intermetallic NbW₂AgAl₅ [C2, no. 5], (100)-plane biaxial strain: +0.5%
functional: r²SCAN
density of states within about 0.2 eV of the Fermi energy: 0.504 states/eV per atom
energy difference ΔE with respect to the unstrained lattice: 0.422 meV/atom
direction-averaged in-plane stress σ_ip (positive for tension): 0.865 GPa

intermetallic NbRh₂ [Fd3̄m, no. 227], keeping the NbCo₂ lattice
functional: HSE12
density of states within about 0.2 eV of the Fermi energy: 0.737 states/eV per atom
Voigt–Reuss–Hill shear modulus: 201.0 GPa
Hill Young's modulus E_H: 546.0 GPa
second-order elastic constant C11: 843.5 GPa
second-order elastic constant C12: 540.6 GPa
second-order elastic constant C44: 242.9 GPa

Co2AuSn [P4/mmm], +2% biaxial strain in the (100) plane, other dimensions held
functional: MVS
density of states within about 0.2 eV of the Fermi energy: 1.272 states/eV per atom
⟨v_F⟩: 2.409 10⁵ m/s
spin polarisation in the vicinity of the Fermi level: -73.38 %
largest atomic spin magnetic moment: 1.571 μB

kagome iron germanide
functional: r²SCAN
density of states within about 0.2 eV of the Fermi energy: 0.522 states/eV per atom
spin polarisation in the vicinity of the Fermi level: 2.56 %
Voigt–Reuss–Hill shear modulus: 69.11 GPa
Hill Young's modulus E_H: 172.2 GPa
second-order elastic constant C11: 239.6 GPa
second-order elastic constant C12: 86.94 GPa

barium silver copper germanide (Ba₂Ag₄CuGe₃) [P4̄m2, no. 115]
functional: optB86b-vdW
remark: doubtful
density of states within about 0.2 eV of the Fermi energy: 0.442 states/eV per atom

delta′-niobium nitride [P6₃/mmc, no. 194]
functional: HSE06
density of states within about 0.2 eV of the Fermi energy: 0.140 states/eV per atom

intermetallic CaPt₂AlSn [P4/nmm, no. 129]
functional: AM05
density of states within about 0.2 eV of the Fermi energy: 0.545 states/eV per atom

A15 Ta₃Sn, P = 6 GPa
functional: PBEsol
density of states within about 0.2 eV of the Fermi energy: 1.147 states/eV per atom